{"compound": "K2Gd3YCl8", "space_group": "P-1, triclinic", "method": "r2SCAN meta-GGA", "calculated band-gap energy [eV]": 0.79}
{"compound": "LaCuSiTe4", "space_group": "Ama2, orthorhombic", "system": "ISPIN = 1", "method": "r2SCAN+rVV10", "V/N [Å^3/atom]": 30.0}
{"compound": "ordered Ba0.5Sr1.5Si", "space_group": "Pmn21, orthorhombic", "method": "r2SCAN+rVV10", "calculated band-gap energy [eV]": 0.33}
{"compound": "Li3Co3Ga4", "space_group": "P-3, trigonal", "method": "r2SCAN meta-GGA", "theoretical density [g/cm³]": 5.19, "ΔE vs. competing phases [meV atom⁻¹]": 98, "E_coh [eV per atom]": 3.19, "D(EF) [per eV per atom]": 0.29}
{"compound": "Cr2RuS5", "space_group": "C2/c, monoclinic", "method": "r2SCAN+rVV10", "E_form [eV per atom]": -0.86}
{"compound": "LaMn2P4", "space_group": "I4/mmm", "method": "r2SCAN meta-GGA", "largest local moment [μB]": 1.81, "magnetization [T]": 0.33, "magnitude of the spin polarization at the Fermi level [%]": 14, "min(E_non-FM) − EFM [meV per magnetic atom]": 24}
{"compound": "MgCd2Ge3P6", "space_group": "I-42d", "method": "HSE06 hybrid DFT", "V/N [Å^3/atom]": 22.3}
{"compound": "Fe2SBr2", "space_group": "C2/m", "method": "r2SCAN meta-GGA", "E_form [eV per atom]": -0.60}
{"compound": "Li8Au", "space_group": "I4/mmm", "method": "r2SCAN meta-GGA", "calculated band-gap energy [eV]": 0.00}
{"compound": "MgZr(BO3)2", "space_group": "R-3, rhombohedral", "method": "diffusion Monte Carlo on cohesion (with LDA's fixed nodes)", "DMC atomization energy per atom [eV per atom]": 6.74}
{"compound": "ZrGaSi2", "space_group": "Pmma, orthorhombic", "method": "r2SCAN meta-GGA", "V/N [Å^3/atom]": 17.7}
{"compound": "NiIr2S4", "space_group": "Fd-3m", "method": "r2SCAN+rVV10", "theoretical density [g/cm³]": 8.29, "E_coh [eV per atom]": 5.11, "D(EF) [per eV per atom]": 0.535}
{"compound": "CuInAsO5", "space_group": "P42/m, tetragonal", "method": "r2SCAN+rVV10", "theoretical density [g/cm³]": 6.27, "ΔE vs. competing phases [meV atom⁻¹]": 91, "E_coh [eV per atom]": 4.37}
{"compound": "AlBO3", "space_group": "C2/c, monoclinic", "method": "HSE06 hybrid DFT", "calculated smallest direct gap [eV]": 8.53}
{"compound": "NbFeSi", "space_group": "Pnma, orthorhombic", "method": "DFT (PBEsol)", "shear elastic modulus [GPa]": 119, "Young's modulus E [GPa]": 305}
{"compound": "ZrTiGe2N5", "space_group": "P21/m, monoclinic", "method": "r2SCAN meta-GGA", "E_form [eV per atom]": -0.91}
{"compound": "CuZnAlSe3", "space_group": "C2221, orthorhombic", "system": "light: 520, lifetime: 1, gap: HSE06, bands: semilocal", "method": "HSE06, with r2SCAN's spin-orbit correction", "calculated band gap Eg in the photovoltaic cell [eV]": 2.17}
{"compound": "MgAuSb", "space_group": "F-43m, cubic", "method": "r2SCAN+rVV10", "bulk elastic modulus [GPa]": 83}
{"compound": "Hf3Fe3GaGe2", "space_group": "P-62m, hexagonal", "method": "r2SCAN meta-GGA", "V/N [Å^3/atom]": 15.7}
{"compound": "MgCN2", "space_group": "P63/mmc", "method": "r2SCAN+rVV10", "net magnetic moment μ [μB/atom]": 0.00}
{"compound": "Co4Si3", "space_group": "P21, monoclinic", "method": "r2SCAN meta-GGA", "remark": "the magnetic order is undecided", "net magnetic moment μ [μB/atom]": 0.30}
{"compound": "NaFe3Pt2O9", "space_group": "R-3c, rhombohedral", "method": "r2SCAN+U", "remark": "the magnetic order is undecided", "largest local moment [μB]": 3.80, "magnetization [T]": 0.35, "min(E_non-FM) − EFM [meV per magnetic atom]": -227}
{"compound": "TiCrRuSi", "space_group": "F-43m", "method": "r2SCAN meta-GGA", "E_form [eV per atom]": -0.57}
{"compound": "RbK2LiGe3Si", "space_group": "Pmn21", "system": "(001) surface", "method": "r2SCAN meta-GGA", "specific surface energy [J m-2]": 0.31}